| crystal | space group | method | zero-frequency electronic refractive index | high-frequency dielectric constant ε∞ | refractive index at 589 nm | long-wavelength birefringence | birefringence value (Δn) at λ = 589 nm | photon energy at which the direct absorption coefficient reaches 1 μm⁻¹ [eV] |
|---|---|---|---|---|---|---|---|---|
| orthorhombic magnesium iron boride (MgFeB14) | Imma, #74 | r2SCAN shifted to the HSE06 gap | 3.30 | 10.9 | 3.93 | 0.182 | 0.495 | 1.81 |